{"formula": "monoclinic HfO2(010) between TiN(001) electrodes", "case": "Si on Ti's site (0.5 Å outside the electrode's outer plane; nearest its centre are Si at 0.0 Å, O at 1.7 Å and N at 1.8 Å) in a stack", "xc": "PBEsol on r2SCAN geometries", "remark": "atoms' shifts narrowly missed their lab check; one small model of the interface; the stack has a lower, rebuilt form", "initial-state Ti 2p binding-energy shift caused by the defect (one atom 2.9 Å from the defect's centre) [eV]": -0.03, "initial-state Ti 2p binding-energy shift caused by the defect (one atom 3.1 Å from the defect's centre) [eV]": 0.09, "initial-state O 1s binding-energy shift caused by the defect (one atom 3.1 Å from the defect's centre) [eV]": 0.04, "initial-state Ti 2p binding-energy shift caused by the defect (one atom 3.2 Å from the defect's centre) [eV]": 0.06, "initial-state Ti 2p binding-energy shift caused by the defect (one atom 3.3 Å from the defect's centre, the lower in value of 2 sorts there) [eV]": -0.04, "initial-state Ti 2p binding-energy shift caused by the defect (mean over 2 atoms 3.3 Å from the defect's centre, the higher in value of 2 sorts there) [eV]": 0.04}
{"formula": "TiN(001)/amorphous SiO₂/TiN(001) with an excess of 1.7 O atoms nm⁻²", "case": "interstitial H (3.2 Å into the electrode from the electrode's outer plane; nearest its centre are H at 0.0 Å, Ti at 1.7 Å and Ti at 1.8 Å) in a stack", "xc": "PBEsol on r2SCAN geometries", "remark": "atoms' shifts narrowly missed their lab check; one small model of the interface", "initial-state Ti 2p binding-energy shift caused by the defect (one atom 1.7 Å from the defect's centre) [eV]": -0.03, "initial-state Ti 2p binding-energy shift caused by the defect (mean over 2 atoms 1.8 Å from the defect's centre) [eV]": -0.01, "initial-state Ti 2p binding-energy shift caused by the defect (one atom 1.9 Å from the defect's centre) [eV]": 0.00, "initial-state N 1s binding-energy shift caused by the defect (mean over 4 atoms 2.0 Å from the defect's centre) [eV]": -0.03, "initial-state N 1s binding-energy shift caused by the defect (one atom 3.4 Å from the defect's centre) [eV]": -0.03, "initial-state N 1s binding-energy shift caused by the defect (mean over 6 atoms 3.5 Å from the defect's centre) [eV]": -0.01}